Simulation summary

| crystal | space group | system | functional | remark | result |
|---|---|---|---|---|---|
| orthorhombic Lu₂Cr₃O₁₂ | Fddd | - | HSE06 | - | calculated band gap 3.29 eV |
| monoclinic Ge₃Te₂O₁₂ | P2₁/c | - | HSE06 | - | calculated band gap 4.06 eV |
| tetragonal CaY₂Sb₂Te | I4/mmm | - | r2SCAN+rVV10 | - | bulk modulus 57 GPa |
| orthorhombic ZrNb₃In₁₀ | Amm2 | slab: large | r²SCAN | −0.36 eV on another face | adsorption energy of H by r2SCAN -1.07 eV |
| tetragonal Ba₄Sr₁₂LaAsS₁₆ | I4/mmm | without spin polarization | r2SCAN+rVV10 | - | formation energy -2.41 eV per atom |
| Cu2Pd8GaRh2Te20Cl3 | P-3m1 | - | r2SCAN+rVV10 | - | density 6.93 g/cm³; cohesive energy 3.54 eV/atom; states at Fermi level 0.377 per eV per atom |
| CsNi2B2 | Cmcm | - | r²SCAN | - | net magnetic moment 0.00 μB per atom |
| tetragonal BeCdSi₂As₄ | I4̄ | - | r²SCAN | - | density 4.64 g/cm³; energy above competing phases 44 meV/atom; cohesive energy 3.42 eV/atom |
| orthorhombic BaLaAlO₄(011) surface | P2₁2₁2₁ | - | r²SCAN | - | ionization potential 4.54 eV |
| Zn4Al2SbAsSe4 | C2 | - | r²SCAN | - | net magnetic moment 0.00 μB per atom |
| hexagonal RbSc₁₅O₄ | P6̄m2 | - | r²SCAN | - | formation energy -1.22 eV per atom |
| hexagonal Ba₆IrGa₂(112̄0) surface | P6̄2m | - | r²SCAN | - | surface energy 0.36 J/m² |
| monoclinic InAlO₃ | C2/m | - | PBEsol | - | calculated band gap 2.49 eV |
| CsNb2Sb2 | P-3m1 | - | r2SCAN+rVV10 | - | mean surface energy of the equilibrium shape 0.28 J/m²; share of the equilibrium shape on its main form of face 73 %; flatness of the equilibrium shape 5.36; elongation of the equilibrium shape 1; formation energy of a 5 nm particle -0.303 eV per atom |
| hexagonal Be₃TaN₃ | P6₃/mmc | - | r²SCAN | - | calculated band gap 0.00 eV |
| tetragonal Cu₂SO₄ | I4₁/amd | - | r2SCAN+U+rVV10 | - | volume 10.3 Å³ per atom |